We ran r²SCAN+rVV10 on cubic IrSr2 in No. 225 and found that its magnetization M is 0.00 μB per atom.
When cubic Cu3MoO6 in No. 205 (temperature: 300) is calculated with Boltzmann equation in PET-OMat, on a structure that the potential relaxed and DFT didn't, the coherence (tunnelling) conductivity normalised to total κL at 300 K (BTE, MLIP force constants) is 26.52 %, the four-phonon scattering fraction for heat-carrying phonons at 300 K (BTE, MLIP) is 10.6 %, the mean free path above which phonons carry half of the heat at 300 K (Boltzmann transport, machine-learned potential) is 49.3 nm, the a-axis lattice thermal conductivity at 300 K (BTE, machine-learned potential) is 1.87 W/(m K), the MLIP-BTE κl ∥ b at 300 K is 1.87 W/(m K) and the lattice thermal conductivity along [001] at 300 K obtained by solving the BTE with MLIP force constants is 1.87 W/(m K).
We ran DFT (r2SCAN) on the (201) surface of Al6TeO12 in C2/m and found that its ionisation energy is 7.99 eV.
We ran Boltzmann equation in PET-MAD, on a structure that the potential relaxed and DFT didn't on monoclinic GaNaP2Si7 in No. 11 (temperature: 300) and found that its average phonon thermal conductivity at 300 K from Boltzmann transport with an ML potential is 8.04 W/(m K), its BTE-calculated κ_latt in the direction of easiest heat flow at 300 K (ML interatomic potential) is 12.56 W/(m K), its lattice thermal conductivity along the least conductive direction at 300 K (BTE, machine-learned potential) is 2.26 W/(m K), its κph anisotropy ratio (max/min, 300 K, MLFF + BTE) is 5.55, its average lattice thermal conductivity without isotope scattering at 300 K from the Boltzmann transport equation with a machine-learned interatomic potential is 8.23 W/(m K) and its mode-averaged relative phonon linewidth ⟨Γ/ω⟩ (MLFF + BTE, 300 K) is 0.85 %.
We ran hybrid DFT (HSE06) on cubic C3Si in No. 216 and found that its calculated bandgap is 1.47 eV.
We ran Boltzmann equation in r²SCAN+U on orthorhombic O5TiTlV in No. 19 and found that its r2SCAN+U coherence fraction κC/(κP + κC) at 300 K is 36 %, its r2SCAN+U Boltzmann-transport phonon thermal conductivity anisotropy factor (highest/lowest direction) at T = 300 K is 5.71, its lattice thermal conductivity along the least conductive direction at 300 K (BTE, r2SCAN+U) is 0.39 W/(m K), its mean relative phonon linewidth at 300 K (r2SCAN+U) is 4.3 % and its κl,avg (300 K, phonon BTE, r2SCAN+U) is 1.30 W/(m K).
When Sr2Zr7O16 in P-1 is calculated with hybrid DFT (HSE06), the calculated bandgap is 5.26 eV.
We ran DFT (r2SCAN) on AlSi2ON3 in P63/m and found that its electronic contribution to the dielectric constant from r2SCAN is 3.65.